Calculated properties

rev-vdW-DF2 gives adsorbed CH3CH(CH2)CH3 on Al-terminated Al3Ti(110) a shortest bond from adsorbate C to surface Al of 2.03 Å and a C-C bond length within the adsorbate of 1.53 Å.
rev-vdW-DF2 predicts that adsorbed CH3CH2CHC on Al-terminated RuAl(100) has a shortest bond from adsorbate C to surface Al of 1.94 Å, a shortest bond from adsorbate C to surface Ru of 2.20 Å and a longest C-C bond length within the adsorbate of 1.53 Å.